Computed values

Crystal, Space group, System, Method, Remark, Result
HfTiSi4, Amm2, "(010) face, 7.2 Å film", r2SCAN, -, electronic DOS in a window of about ±0.2 eV centered on the Fermi energy 0.600 states/eV per atom
elemental gallium, Cmce, "(010) face, 7.8 Å film", r2SCAN, doubtful, electronic DOS in a window of about ±0.2 eV centered on the Fermi energy 0.415 states/eV per atom
Ni4As3Bi, Imm2, "(100) surface, 9.2 Å film", PBEsol, -, electronic DOS in a window of about ±0.2 eV centered on the Fermi energy 0.461 states/eV per atom
Pt3Au2Cu, C2/m, "(100) face, 17.0 Å film", PBE, -, electronic DOS in a window of about ±0.2 eV centered on the Fermi energy 0.575 states/eV per atom
diruthenium phosphide, Fm-3m, "(111) face, 6.3 Å film", PBEsol, -, electronic DOS in a window of about ±0.2 eV centered on the Fermi energy 1.427 states/eV per atom
B1 indium mononitride, -, -, LDA, -, electronic DOS in a window of about ±0.2 eV centered on the Fermi energy 0.041 states/eV per atom
Ca2FeO3Cl, P4/nmm, "nanosheet, 2 layers", optB88-vdW, -, electronic DOS in a window of about ±0.2 eV centered on the Fermi energy 0.366 states/eV per atom; spin polarization near the Fermi level -70.95 %; highest spin magnetic moment among all atomic sites 3.460 μ_B
titanium digermanide, Immm, "(010) face, 5.3 Å film", r2SCAN, -, electronic DOS in a window of about ±0.2 eV centered on the Fermi energy 0.589 states/eV per atom
W3Mo2, Fmmm, -, PBEsol, -, electronic DOS in a window of about ±0.2 eV centered on the Fermi energy 0.539 states/eV per atom
elemental rhodium, -, "(111) thin film, about 9 Å thick", SCAN, -, electronic DOS in a window of about ±0.2 eV centered on the Fermi energy 1.475 states/eV per atom
TaSi2, I4/mmm, "(101) surface, 9.1 Å film", LDA, -, electronic DOS in a window of about ±0.2 eV centered on the Fermi energy 0.515 states/eV per atom
CoTi, -, "(110) thin film, about 8 Å thick, with Ga for the outermost Ti", PBE, -, electronic DOS in a window of about ±0.2 eV centered on the Fermi energy 0.696 states/eV per atom; spin polarization near the Fermi level -12.13 %; highest spin magnetic moment among all atomic sites 0.675 μ_B